Simulation summary

- HfW2O6 (P21/c), (011) surface: r²SCAN γ$_{surf}$ 2.1 J/m^2
- Ti$_4$GeC$_3$ (No. 166): r²SCAN magnetic moment per atom 0.0 μB/atom
- Ag16PbMg7Ge8Se32 (P1): HSEsol formation energy -0.5 eV atom⁻¹
- SiS$_2$ (No. 137): the study of doping limits (r²SCAN+rVV10, against HSE06's band edges) p-type doping limit above the VBM -1.10 eV, n-type pinning energy below the CBM -0.75 eV, higher of the two doping limits, each measured into the gap from its band edge -0.75 eV
- SrNiGa$_2$Ge (No. 107): r²SCAN shear modulus 38 GPa, Young's modulus 98 GPa
- CrTa16Mo7O48 (P-1): r²SCAN+U density ρ 8.16 g/cm3, energy relative to the most stable decomposition products 143 meV/atom
- Mo$_3$GaSi$_5$ (No. 43): r²SCAN shear modulus 131 GPa, Young's modulus 324 GPa
- ZnGeN2 (Pca21), (010) surface: r²SCAN ionization energy 6.1 eV
- CaCdPd$_2$Sn$_4$O$_{12}$ (No. 47): r²SCAN+rVV10 magnetic moment per atom 0.0 μB/atom
- ZnWN2 (R3m), start: r²SCAN: G0W0 from r²SCAN minimum direct gap from r²SCAN-based G₀W₀ 2.23 eV, offset of the smallest direct gap above the band gap in G0W0 starting from r2SCAN 1.77 eV
- Fe3Co4Ga (Im-3m): r²SCAN bulk modulus 204 GPa
- VAuB (No. 63): r²SCAN calculated E$_g$ 0.0 eV
- Sc2GaC (P63/mmc): r²SCAN shear modulus 56 GPa, Young's modulus 139 GPa
- BaPt$_4$ (No. 166): revTPSS density ρ 15.82 g/cm3, total density of states (TDOS) at E$_F$ 0.53 per eV per atom
- MgHfS$_2$ (No. 194), (10-14) surface: r²SCAN γ$_{surf}$ 1.2 J/m^2
- Rh2FeIn (Fm-3m): r²SCAN density ρ 10.46 g/cm3, energy relative to the most stable decomposition products 18 meV/atom, E$_{coh}$ per atom 4.84 eV atom⁻¹, total density of states (TDOS) at E$_F$ 1.02 per eV per atom